DFT results

MoWTe₄, sheet, +1% equibiaxial in-plane strain / DFT-PBEsol / average nearest-neighbour interatomic distance: 2.725 Å / separation of the outermost nuclei along the surface normal: 4.109 Å / minimum first-shell coordination distance d_min of W: 2.685 Å / maximum distance from W to its first-shell neighbors: 2.858 Å
tetragonal CaMnAsBi (space group I4/mmm), +4.5% (001) biaxial strain / DFT-PBE / unit-cell parameter a: 4.530 Å / c-axis lattice parameter: 20.18 Å / mass per unit volume: 6.076 g cm⁻³ / average nearest-neighbour interatomic distance: 2.932 Å / minimum first-shell coordination distance d_min of Ca: 3.353 Å / maximum distance from Ca to its first-shell neighbors: 3.429 Å
monoclinic Zr₃HfS₂Se₆ (space group Pm) / SevenNet-0+D3(BJ) (machine-learned potential) (remark: without LO-TO splitting) / top zone-centre optical mode: 305 1/cm
cubic SnCdRh₂ (space group Fm-3m), at 5 GPa / DFT-PBEsol / unit-cell parameter a: 6.309 Å / mass per unit volume: 11.56 g cm⁻³ / average nearest-neighbour interatomic distance: 2.732 Å / minimum first-shell coordination distance d_min of Rh: 2.732 Å / maximum distance from Rh to its first-shell neighbors: 2.732 Å / relative volume change: -2.586 %
trigonal Hg₆SSe₃Te₂ (space group P3m1), using the Cd₆SSe₃Te₂ cell parameters / HSEsol / calculated band gap E_g: 0.00 eV
hexagonal iridium monosilicide (space group P6₃mc) / DFT (r2SCAN) (remark: doubtful: it includes the strain energy of another functional's geometry) / formation energy per atom: -0.17 eV/atom; vs experimental value: IrSi (Pnma): formation enthalpy = -134 kJ/mol, or -0.694 eV/atom (298 K)
rhombohedral antimony (space group R-3) / SCAN / DOS within ~0.2 eV of E_F: 0.355 states/eV per atom
orthorhombic GaAgOS (space group Pmm2), -2.4% (010) biaxial strain / DFT-PBEsol / atomic volume: 16.5 Å3/atom
filled skutterudite Ru₄LaP₁₂, -1% (001) biaxial strain / optB88-vdW / calculated band gap E_g: 0.00 eV; vs experimental value: unstrained Ru4LaP12 (filled skutterudite, Im-3): band gap = 0 eV (a metal, no gap)
orthorhombic ZnHgCdS₃ (space group Imm2) / Stillinger-Weber (force field) / modulus of rigidity (Hill average): 28.12 GPa / polycrystalline Young's modulus (Hill): 74.62 GPa
trigonal TiMg₄SiO₈ (space group P3m1) / PET-OMAD-S (machine-learned potential) / atomic volume: 10.9 Å3/atom
trigonal MgCd₅S₅Se (space group P3m1), at 0.5 GPa / DFT-PBE / atomic volume: 25.9 Å3/atom
MnFeNi6 (space group P4/mmm) / PET-OMat-S (machine-learned potential) / atomic volume: 11.2 Å3/atom
2H-silicon carbide (space group P6₃mc), +2.4% biaxial strain parallel to (10-10), zero out-of-plane strain / DFT-PBE / hole effective mass (harmonic mean over directions): 0.643 m₀; vs experimental value: unstrained SiC (phase not stated): hole mass = 1 m_e (mean value)
tetragonal lithium disilicate (space group I4₁/a) / DFT-PBEsol / mass per unit volume: 1.827 g cm⁻³ / average nearest-neighbour interatomic distance: 1.677 Å / unit-cell parameter a: 12.03 Å / c-axis lattice parameter: 7.543 Å / average Li-site bond length (3 nearest neighbors): 1.909 Å; vs experimental value: Li2Si2O5 (amorphous): density = 2.347 g/cm³
rhombohedral SnZn₂SiO₆ (space group R3), +1.2% (0001) biaxial strain / PW91 / effective mass of electrons: 0.25 m₀